Computed values

At the HSE06 on r²SCAN geometries level, the recoil ejection of H from the surface of silicon (100) (clean p(2×2) asymmetric-dimer starting surface, HCl uptake 3.4 nm⁻²) (kick along the outward normal to the H atom, which has 1 H-Si bond to the surface and lies 0.52 Å below the highest atom, 1.18 nm² cell at 0 K) (remark: the same calculation in r2SCAN missed its lab check on differences between elements' cohesive energies) shows a ΔE for removal of neutral H to infinity (all atoms frozen) of 3.50 eV.

According to PBEsol on r²SCAN geometries, the recoil ejection of F from the surface of initially bare Mo(100), then modified (added F: 1.3 per nm²) (kick along the outward normal to the F atom, which has 2 F-Mo bonds to the surface and is outermost, 0.79 nm² cell at 0 K) (remark: the same calculation in r2SCAN missed its lab check on differences between elements' cohesive energies) has a ΔE for removal of neutral F to infinity (all atoms frozen) of 5.80 eV.

According to r2SCAN, the recoil ejection of WCl from the surface of initially bare W(110), then modified (added Cl: 3.5 per nm²) (kick along the outward normal to the group WCl as a whole with ligands that it shared with its neighbours, which has 10 W-W and 2 Cl-W bonds to the surface and whose W lies 1.91 Å below the highest atom, 0.85 nm² cell at 0 K) (remark: this method missed its lab check on differences between elements' cohesive energies) has a frozen-geometry removal energy E_rem of neutral WCl of 10.87 eV.

According to RPBE on r²SCAN geometries, the recoil ejection of F from the surface of fluorinated anatase TiO2(101), with 5.2 terminal F and 5.2 bridging F per nm² (kick along the outward normal to the F atom, which has 1 F-Ti bond to the surface and is outermost, 1.16 nm² cell at 0 K) (remark: not checked against measurements) has a ΔE for removal of neutral F to infinity (all atoms frozen) of 5.27 eV.

At the PBEsol on r²SCAN geometries level, the recoil ejection of F from the surface of F-covered AlN(0001), θ = 0.75 per top Al atom (kick along the outward normal to the F atom, which has 1 F-Al bond to the surface and is outermost, 1.00 nm² cell at 0 K) (remark: not checked against measurements) shows a ΔE for removal of neutral F to infinity (all atoms frozen) of 7.18 eV.

According to PBEsol on r²SCAN geometries, the recoil ejection of Hf from the surface of hydroxylated monoclinic HfO2(-111), with 2.3 terminal OH, 2.3 bridging OH and 2.3 H2O per nm² (kick along the outward normal to the Hf atom, which has 6 Hf-O bonds to the surface and lies 2.31 Å below the highest atom, 1.31 nm² cell at 0 K) (remark: not checked against measurements) has a ΔE for removal of neutral Hf to infinity (all atoms frozen) of 24.89 eV.

At the RPBE on r²SCAN geometries level, the recoil ejection of ZnBr from the surface of a-InGaZnO₄, initially bare, with O swapped for 2 Br at 0.9 nm⁻² (kick along the outward normal to the group ZnBr as a whole with ligands that it shared with its neighbours, which has 2 Zn-O, 1 Zn-Br and 1 Br-Zn bonds to the surface and whose Zn lies 1.53 Å below the highest atom, 1.16 nm² cell at 0 K) (remark: not checked against measurements; a learned potential made the glass) shows a frozen-geometry removal energy E_rem of neutral ZnBr of 4.88 eV.

According to r2SCAN, the recoil ejection of H from the surface of amorphous SiO₂ bearing 2.1 trimethylsiloxy (OSiMe3) groups and 2.1 OH groups per nm² (kick along the outward normal to the H atom, which has 1 H-O bond to the surface and lies 3.80 Å below the highest atom, 1.45 nm² cell at 0 K) (remark: not checked against measurements; a learned potential made the glass) has a ΔE for removal of neutral H to infinity (all atoms frozen) of 5.56 eV.

According to RPBE on r²SCAN geometries, the recoil ejection of SiF from the surface of non-crystalline Si₃N₄ with NH₂ and NH, rearranged, then with added HF at an areal density of 0.9 nm⁻² (kick along the outward normal to the group SiF as a whole, which has 3 Si-N bonds to the surface and whose Si lies 2.60 Å below the highest atom, 1.16 nm² cell at 0 K) (remark: not checked against measurements; a learned potential made the glass) has a frozen-geometry removal energy E_rem of neutral SiF of 11.56 eV.

At the r²SCAN+rVV10 on r²SCAN geometries level, the recoil ejection of AlBr2 from the surface of initially clean Al(111) with 4.8 Br atoms added per nm² (kick along the outward normal to the group AlBr2 as a whole, which has 1 Al-Al and 1 Al-Br bonds to the surface and whose Al lies 0.98 Å below the highest atom, 0.83 nm² cell at 0 K) (remark: the same calculation in r2SCAN missed its lab check on differences between elements' cohesive energies) shows a frozen-geometry removal energy E_rem of neutral AlBr₂ of 2.85 eV.

At the PBEsol on r²SCAN geometries level, the recoil ejection of H from the surface of germanium (100) (clean p(2×2) asymmetric-dimer starting surface, HF uptake 3.1 nm⁻²) (kick along the outward normal to the H atom, which has 1 H-Ge bond to the surface and lies 0.12 Å below the highest atom, 1.28 nm² cell at 0 K) (remark: the same calculation in r2SCAN missed its lab check on differences between elements' cohesive energies) shows a ΔE for removal of neutral H to infinity (all atoms frozen) of 3.14 eV.

At the PBEsol on r²SCAN geometries level, the recoil ejection of CuBr from the surface of initially clean Cu(111) with 13.7 Br atoms added per nm² (kick along the outward normal to the group CuBr as a whole with ligands that it shared with its neighbours, which has 3 Cu-Br and 1 Br-Cu bonds to the surface and whose Cu lies 1.39 Å below the highest atom, 0.66 nm² cell at 0 K) (remark: the same calculation in r2SCAN missed its lab check on differences between elements' cohesive energies; may be of another electronic state than r2SCAN's) shows a frozen-geometry removal energy E_rem of neutral CuBr of 3.90 eV.

At the HSE06 on r²SCAN geometries level, the recoil ejection of AlF2 from the surface of rearranged form of amorphous Al2O3 with F, then modified (O replaced by 2 F: 0.9 per nm²) (kick along the outward normal to the group AlF2 as a whole, which has 2 Al-O bonds to the surface and whose Al lies 1.32 Å below the highest atom, 1.11 nm² cell at 0 K) (remark: not checked against measurements; a learned potential made the glass) shows a frozen-geometry removal energy E_rem of neutral AlF₂ of 7.78 eV.

At the r²SCAN+rVV10 on r²SCAN geometries level, the recoil ejection of SiHO from the surface of Si₀.₅Ge₀.₅(100)-(2 × 1) with singly H-capped dimer atoms and 3.3 × 10¹⁴ cm⁻² of added O (kick along the outward normal to the group SiHO as a whole with ligands that it shared with its neighbours, which has 1 Si-Ge, 1 Si-O and 1 O-Si bonds to the surface and whose Si lies 1.36 Å below the highest atom, 1.22 nm² cell at 0 K) (remark: not checked against measurements) shows a frozen-geometry removal energy E_rem of neutral SiHO of 9.87 eV.

According to PBEsol on r²SCAN geometries, the recoil ejection of TiO from the surface of (100) surface of TiN, initially bare, where 8.4 N per nm² are each replaced by 2 O (kick along the outward normal to the group TiO as a whole with ligands that it shared with its neighbours, which has 3 Ti-O and 1 O-Ti bonds to the surface and whose Ti lies 0.61 Å below the highest atom, 0.71 nm² cell at 0 K) (remark: not checked against measurements) has a frozen-geometry removal energy E_rem of neutral TiO of 13.45 eV.